Compound, Space group, System, Functional, Remark, Work function [eV]
Ti4InGeN2, "P-6m2, No. 187", "(11-20) face, 6.0 Å thick film", vdW-DF3-opt1, -, 3.85
CaFeCoC2, "I-4m2, No. 119", "(100) face, 10.2 Å thick film", r2SCAN+rVV10, -, 4.28
Mg3Y3CuZn2, "P-62m, No. 189", "(10-10) face, 6.4 Å thick film", AM05, -, 2.35
SrPtIn, "P-62m, No. 189", "(10-10) face, 19.7 Å thick film", DFT-HSE06, -, 2.50
Pd6BBi2, "Fm-3m, No. 225", "(111) face, 14.5 Å thick film", vdW-DF, -, 4.42
YNiP2, "I-4m2, No. 119", "(100) face, 5.7 Å thick film", DFT-r2SCAN, -, 3.87
Ti3FeRh2, "P4/mmm, No. 123", "(110) face, 4.1 Å thick film", DFT-PBEsol, -, 4.28
GeSb2Te4, -, "neutral Te monovacancy (next to 6 Sb) in a sheet, 28-atom host supercell", DFT-r2SCAN, doubtful, 4.95
PdAg2, "Pnma, No. 62", "(001) face, 18.1 Å thick film", r2SCAN+SOC, -, 4.55
Li2CuSn2, "I41/amd, No. 141", "(001) face, 9.6 Å thick film", DFT-r2SCAN, -, 3.87
FeSi, "Pm-3m, No. 221", "(110) face, 13.5 Å thick film", DFT-r2SCAN, -, 4.97
MnFeAs, "P-62m, No. 189", "(10-10) face, 16.1 Å thick film", DFT-PBEsol, -, 4.28
La5SiTe4, "I4/m, No. 87", "(100) face, 10.0 Å thick film", r2SCAN+SOC, -, 2.70
SrAgCu2Sb2, "P-3m1, No. 164", "(10-10) face, 11.4 Å thick film", DFT-PBEsol, -, 4.49
ZrRhAs, P-62m, "(10-10) surface, 22.9 Å film", DFT-PBEsol, doubtful: the cell's symmetry or starting geometry may have kept it from a lower structure, 3.61
SrPtZn, "Pnma, No. 62", "(010) face, 6.7 Å thick film", AM05, -, 2.59
Zr2TaFe, -, "(110) thin film, approximately 9 Å thick", DFT-PBEsol, -, 3.97
Hf2TaGe6, "C222, No. 21", "(001) face, 6.9 Å thick film", HSE03, -, 4.05
TaPt2, I4/mmm, "(001) surface, 16.8 Å film", HSEsol, -, 5.61
Zr3VS8, "R-3m, No. 166", "ultrathin sheet, 1 monolayer", DFT-PBEsol, -, 5.94
NbWGe4, "C2/m, No. 12", "(100) face, 12.5 Å thick film", optB86b-vdW, -, 4.35
Ta4Rh, "I4/m, No. 87", "(110) face, 10.1 Å thick film", DFT-HSE06, -, 4.03
PdAl2, Fm-3m, "(110) surface, 18.7 Å film", DFT-r2SCAN, -, 4.48
TaAsTe, Immm, "(001) surface, 12.9 Å film", r2SCAN+SOC, -, 4.84